DFT results

monoclinic ordered W<sub>0.5</sub>Mo<sub>0.5</sub>Si<sub>2</sub> (space group P2<sub>1</sub>/m), neutral W vacancy (VW), 24 atoms/cell by DFT (LDA) → electronic DOS in a window of about ±0.4 eV centered on the Fermi energy 0.107 states/eV per atom
orthorhombic Nb<sub>2</sub>Ta<sub>3</sub>Si<sub>4</sub>C (space group Imm2) by DFT (r2SCAN) → electronic DOS in a window of about ±0.4 eV centered on the Fermi energy 0.567 states/eV per atom
orthorhombic PtSi, Sn at the Si position (SnSi), doped with 6.25% tin by DFT (r2SCAN) → electronic DOS in a window of about ±0.4 eV centered on the Fermi energy 0.231 states/eV per atom
orthorhombic ordered Cd<sub>0.5</sub>Zn<sub>0.5</sub>O (space group Pmmm) by PBE+D3(BJ) (remark: doubtful) → electronic DOS in a window of about ±0.4 eV centered on the Fermi energy 0.029 states/eV per atom
orthorhombic NiCoSi<sub>4</sub> (space group Pmmn), Cu at the Co position (CuCo), 1-in-4 replacement by DFT-PBE → electronic DOS in a window of about ±0.4 eV centered on the Fermi energy 0.198 states/eV per atom
monoclinic Ni<sub>3</sub>Co<sub>4</sub>VSi<sub>4</sub> (space group Pm) by DFT-PBE → electronic DOS in a window of about ±0.4 eV centered on the Fermi energy 0.821 states/eV per atom
1T-TiLiS<sub>2</sub>, As at the S position (AsS), doped with 25% arsenic by DFT (r2SCAN) → electronic DOS in a window of about ±0.4 eV centered on the Fermi energy 0.416 states/eV per atom
hexagonal AlNbTiC (space group P-6m2), Sn at the Al position (SnAl) (next to 6 Al and 6 Nb), 1-in-8 replacement by DFT-PBEsol → electronic DOS in a window of about ±0.4 eV centered on the Fermi energy 0.378 states/eV per atom